[PET-OMAD-S (machine-learned potential)] triclinic ZnPb3S4 in P-1: atomic volume = 23.2 Å3/atom
[HSE06] monoclinic Li3Tl2Br5 in C2/m: atomic volume = 28.5 Å3/atom
[r²SCAN+D3(BJ)-ATM] rhombohedral ordered Mg0.5Cd0.5S in R3m: atomic volume = 23.7 Å3/atom
[PBEsol] orthorhombic ordered Zr0.5Ti1.5N in Amm2: atomic volume = 13.0 Å3/atom
[r²SCAN+D4] monoclinic ordered Ag2Zn0.5Cd0.5AlTe4 in C2: atomic volume = 30.7 Å3/atom
[PBEsol] Rb2KP in Cmcm: atomic volume = 37.3 Å3/atom
[HSE06] monoclinic GaSiSn2Bi2 in Pm: atomic volume = 25.7 Å3/atom
[SG4] monoclinic RbAgAu2Se2 in C2/m: atomic volume = 28.8 Å3/atom
[PBEsol] hexagonal Fe3Al2Ge in P6_3/mmc: atomic volume = 12.5 Å3/atom
[PBEsol] orthorhombic ordered Mo0.5W0.5Pt2 in Pmmn: atomic volume = 14.9 Å3/atom
[r²SCAN+D3(BJ)-ATM] tetragonal VOF in P4_12_12: atomic volume = 10.8 Å3/atom
[MACE-MPA-0 (machine-learned potential)] monoclinic Fe3Pt5Ni2 in P2/m: atomic volume = 13.8 Å3/atom
[r²SCAN+rVV10] hexagonal InSb2 in P6/mmm: atomic volume = 27.5 Å3/atom
[PBEsol] tetragonal Cs4CaF5 in I4/m: atomic volume = 28.1 Å3/atom
[r²SCAN+SOC] SrPt2InSb in P21/m: atomic volume = 23.1 Å3/atom
[r2SCAN] rhombohedral Ag6NbSbSe6Te2 in R3m: atomic volume = 33.3 Å3/atom